Compound  System  Functional  Remark  Result
H2 dissociation (H2* → 2 H*) on Ru(0001) with 3.9 preadsorbed C2H5 per nm²  slab area 1.02 × 10⁻¹⁴ cm² per cell  rev-vdW-DF2  this method missed its lab check on clean surfaces' barriers  reverse activation barrier from the separately adsorbed products 0.73 eV; energy of the transition state relative to the gas-phase reactant -0.24 eV; energy of the transition state less that on the clean surface, both relative to the gas 0.25 eV
the reaction NH3* + Cl* → NH2* + HCl* on Mo(110) precovered with 8.9 Cl per nm²  1.12 nm² cell  RPBE//rev-vdW-DF2  the barrier may be too high, as the path starts above the reactants' lowest state; the layer rearranges into a higher form than its reference, and a lower one may exist  reverse activation barrier from the separately adsorbed products 0.84 eV
the reaction NH3* + F* → NH2* + HF* on Rh(111) precovered with 6.0 N per nm²  1.01 nm² cell  r²SCAN+rVV10//rev-vdW-DF2  the same calculation in rev-vdW-DF2 missed its lab check on clean surfaces' barriers; the layer rearranges into a lower form than its reference; the layer has a lower arrangement that the search missed; the slab's lower magnetic state isn't used  reverse activation barrier from the separately adsorbed products 0.40 eV
the reaction HCl* → Cl* + H* on Ni/Si-terminated NiSi(111) precovered with 3.5 Cl per nm²  1.16 nm² cell  r²SCAN+rVV10//rev-vdW-DF2  the same calculation in rev-vdW-DF2 missed its lab check on clean surfaces' barriers; the layer rearranges into a higher form than its reference, and a lower one may exist  reverse activation barrier from the separately adsorbed products 1.45 eV
H2* decomposition into 2 H* over H-covered, Si-terminated tetragonal MoSi2(112) (9.7 H/nm² before reaction)  slab area 1.24 × 10⁻¹⁴ cm² per cell  rev-vdW-DF2  this method missed its lab check on clean surfaces' barriers; the surface itself rearranges; the barrier may be too high, as the path starts above the reactants' lowest state; the layer rearranges into a higher form than its reference, and a lower one may exist; DFT didn't follow the whole path  reverse activation barrier from the separately adsorbed products 1.25 eV
the reaction Al(CH3)3* → Al(CH3)2* + CH3* on Al-terminated θ-CuAl2(001) precovered with 21.9 Cu per nm²  1.46 nm² cell  r²SCAN+rVV10//rev-vdW-DF2  the same calculation in rev-vdW-DF2 missed its lab check on clean surfaces' barriers; the surface itself rearranges; the layer rearranges into a lower form than its reference; an adsorbed state may be short-lived; the layer has a lower arrangement that the search missed; the barrier may be too high, as the path starts above the reactants' lowest state; counts from the reactant's rearranged layer; the top may be too high, as its layer is in a higher form than the reactant's; the layer is metastable; the products may have a lower form, or attract  reverse activation barrier from the separately adsorbed products 0.36 eV
reaction Ni(Me-amd)2* → Ni(Me-amd)* + Me-amd* on Al/Ni-terminated NiAl(110) precovered with 4.9 CN per nm²  1.64 nm² cell, Me-amd: N,N'-dimethylacetamidinate  r²SCAN+rVV10//rev-vdW-DF2  the same calculation in rev-vdW-DF2 missed its lab check on clean surfaces' barriers; the saddle has no imaginary mode on a rigid slab; the barrier may be too low, as DFT didn't follow the whole path  reverse activation barrier from the separately adsorbed products 2.01 eV; energy of the transition state relative to the gas-phase reactant -2.58 eV
the reaction SiH2Cl2* → SiHCl2* + H* on Si-terminated CoSi2(111) precovered with 16.1 Si per nm²  1.12 nm² cell  RPBE//rev-vdW-DF2  -  reverse activation barrier from the separately adsorbed products 1.41 eV; energy of the transition state relative to the gas-phase reactant 0.93 eV
surface reaction Co(CO)(NO)(ads) → Co(NO)(ads) + CO(ads) on Co/Si-terminated CoSi(100) with preadsorbed Si at a coverage of 15.4 nm⁻²  slab area 1.17 × 10⁻¹⁴ cm² per cell  RPBE//rev-vdW-DF2  the surface itself rearranges  reverse activation barrier from the separately adsorbed products 0.75 eV
the reaction CH3* → CH2* + H* on Al-terminated RuAl(100) precovered with 7.4 CH3 per nm²  1.07 nm² cell  RPBE//rev-vdW-DF2  -  reverse activation barrier from the separately adsorbed products 0.98 eV; energy of the transition state less that on the clean surface, both relative to the gas 0.85 eV
the reaction HCl* → Cl* + H* on Ir(111) precovered with 6.8 Cl per nm²  1.03 nm² cell  r²SCAN+rVV10//rev-vdW-DF2  the same calculation in rev-vdW-DF2 missed its lab check on clean surfaces' barriers  reverse activation barrier from the separately adsorbed products 0.96 eV